Computed values

r2SCAN+U predicts that the scandium uranium oxide ScUO4 (No. 14) has a K_0 of 163 GPa.
r2SCAN gives the cesium calcium palladium fluoride CsCaPdF6 (No. 74) a ΔH_f of -2.78 eV per atom.
r2SCAN gives HfZr2P2 (P4/mbm) a magnitude of C_Q(Zr) of 16.7 MHz, a max. NQR freq. (Zr) of 4.97 MHz, a principal EFG component V_zz at the P site of 2.26 ×10²¹ V/m² and a P quadrupolar asymmetry parameter η_Q of 0.14.
r2SCAN shifted to the HSE06 gap gives the rubidium thallium lead oxide Rb3Tl3PbO8 (No. 166) a long-wavelength refractive index of 2.05, an optical dielectric constant of 4.22, a n(589 nm) of 2.17, a birefringence in the long-wavelength limit of 0.138, a Δn at 589 nm of 0.157 and a direct absorption onset at α = 1 μm⁻¹ of 2.77 eV.
r2SCAN gives BeCu2Se4Si (No. 121) a r²SCAN energy gap without spin-orbit interaction of 1.00 eV.
r2SCAN predicts that BF2KO (No. 14) has an electron effective mass at 5° from the normal to the bc plane of 0.59 m0, an electron effective mass m_e* along the b direction of 0.61 m0 and an effective mass of electrons at an angle of 5° to the crystallographic c axis of 0.62 m0.
r2SCAN gives LaMgRhIn3 (Pmma) an intensity reflection coefficient at 450 nm of 52 %, an intensity reflection coefficient at 550 nm of 59 %, an intensity reflection coefficient at 633 nm of 61 % and an intensity reflection coefficient at 650 nm of 60 %.
r2SCAN gives O8S2SbTl (No. 147) a n(Tl 6s) per atom summed over filled states of 2.0, a band center ε_6s − E_VBM of occupied Tl states of -2.59 eV, a n(Tl 6p) per atom summed over filled states of 0.4, a band center ε_6p − E_VBM of occupied Tl states of -3.97 eV, a n(Sb 5s) per atom summed over filled states of 1.9 and a band center ε_5s − E_VBM of occupied Sb states of -5.93 eV.